DFT results

Within r2SCAN, BaY₂PdO₅ (P4/mbm) is found to have an average linear thermal expansion coefficient at 1000 K of 13.5 ppm/°C.

Within r²SCAN+SOC, RbAu(SeO₄)₂ (C2/m) (remark: The holes are so heavy that they may hop rather than move in bands, which the calculation assumes) is found to have a ratio of electrical conductivity to relaxation time along the highest-conductivity axis at 900 K without doping of 0.00038 ×10¹⁸ per Ω m s, a second-highest principal conductivity over scattering time at 900 K without doping of 5.7e-06 ×10¹⁸ per Ω m s and an undoped conductivity-to-relaxation-time ratio in the third most conductive principal direction at 900 K of 1.4e-06 ×10¹⁸ per Ω m s.